First-principles data

HfMnC (space group P-62m, no. 189), (0001)-plane biaxial strain: -2.4% | OFR2 | DOS near EF (about ±0.2 eV): 0.585 states/eV per atom
Cr3Au5 (space group Cmmm, no. 65), (001)-plane biaxial strain: +1.5% | DFT (PBEsol) (remark: not the ground state) | DOS near EF (about ±0.2 eV): 0.806 states/eV per atom | electron spin polarization in an energy window around EF: 46.04 % | max. atomic spin moment ms: 3.592 Bohr magnetons | E_strain: 3.520 meV atom⁻¹ | mean in-plane stress (negative in compression): 2.265 GPa
LiCu3 (space group Pm-3m, no. 221) | HSE06 hybrid DFT | DOS near EF (about ±0.2 eV): 0.275 states/eV per atom | average vF: 10.60 10⁵ m/s
Ni (space group Fm-3m), -0.75% uniaxial strain along [111] | r2SCAN meta-GGA | DOS near EF (about ±0.2 eV): 1.301 states/eV per atom | average vF: 3.371 10⁵ m/s | electron spin polarization in an energy window around EF: -78.17 % | max. atomic spin moment ms: 0.736 Bohr magnetons | E_strain: 0.735 meV atom⁻¹ | uniaxial tensile stress (negative in compression): -2.715 GPa [lab value: unstrained Ni (fcc, Fm-3m): ordered moment = 0.6 μB (for Ni, 0 K, neutron diffraction)]
Nb2BiO6 (space group C2/m, no. 12) | optB88-vdW | DOS near EF (about ±0.2 eV): 0.447 states/eV per atom
Ba2In7Sn (space group P-4m2, no. 115) | optPBE-vdW | DOS near EF (about ±0.2 eV): 0.333 states/eV per atom
Ga3Al2N4P (space group R3m, no. 160) | r2SCAN meta-GGA | DOS near EF (about ±0.2 eV): 0.062 states/eV per atom
VC (space group P63/mmc), started as NiAs type | MS1 | DOS near EF (about ±0.2 eV): 0.636 states/eV per atom | average vF: 3.006 10⁵ m/s
Ir4Al5 (space group P-1, no. 2) | HSE06 hybrid DFT | DOS near EF (about ±0.2 eV): 0.146 states/eV per atom
FeCo2Sn (space group P4/mmm, no. 123), under biaxial strain of +1.6% in the (001) plane, other dimensions fixed | optPBE-vdW | DOS near EF (about ±0.2 eV): 0.693 states/eV per atom | average vF: 2.928 10⁵ m/s | electron spin polarization in an energy window around EF: -39.95 % | max. atomic spin moment ms: 2.890 Bohr magnetons | E_strain: 5.928 meV atom⁻¹ | mean in-plane stress (negative in compression): 4.559 GPa
Ta3ZnN (space group Cmcm, no. 63), external pressure of 6 GPa | HSE06 hybrid DFT | DOS near EF (about ±0.2 eV): 0.271 states/eV per atom
Cd6Ni (space group R-3) | DFT (PBEsol) | DOS near EF (about ±0.2 eV): 0.328 states/eV per atom | modulus of rigidity (Hill average): 10.17 GPa | VRH-averaged elastic modulus E: 29.27 GPa | C11: 103.7 GPa | C12: 75.82 GPa | C13: 65.07 GPa
CaYPd2As2 (space group P-3m1, no. 164) | PBEsol+SOC | DOS near EF (about ±0.2 eV): 0.378 states/eV per atom
Mo3Se4 (space group R-3m, no. 166), in the Bi3Se4 lattice | SOGGA | DOS near EF (about ±0.2 eV): 0.826 states/eV per atom
1T-niobium(IV) selenide, uniaxial ε_[1-100] = +2.4%, ε⊥ = 0 | HSE06+D3(BJ) | DOS near EF (about ±0.2 eV): 0.542 states/eV per atom | average vF: 5.105 10⁵ m/s
Ta2Nb2C5 (space group Cm, no. 8), (001)-plane biaxial strain: -1.2% | DFT (PBEsol) | DOS near EF (about ±0.2 eV): 0.402 states/eV per atom | E_strain: 6.823 meV atom⁻¹ | mean in-plane stress (negative in compression): -7.201 GPa